DFT results

formula & space group & case & functional & result \\
\hline
OsOBrCl & No. 15 & - & LDA & near-Fermi-level density of states (DOS, window half-width ≈ 0.4 eV) 0.251 states/eV per atom; enthalpy of mixing ΔH_mix from the Immm end members OsOCl2 and OsOBr2 4.886 meV atom⁻¹ \\
SrCuZn3 & No. 63 & (100) face, 12.0 Å slab & PBEsol & near-Fermi-level density of states (DOS, window half-width ≈ 0.2 eV) 0.653 states/eV per atom \\